DFT results

Task: estimate the rVV10 result for Ge2 Mn1 Se4 (R-3m) (remark: doubtful: two programs disagree under rVV10).
Answer: spin polarisation near the Fermi level -3.15 %

Task: estimate the r2SCAN meta-GGA result for the point defect Pb_{Sn} in K2 O6 Sn1 Ti1 (P4mm) (substituted fraction x = 1/4).
Answer: spin polarisation near the Fermi level -68.86 % and maximum local spin moment 0.517 μ_B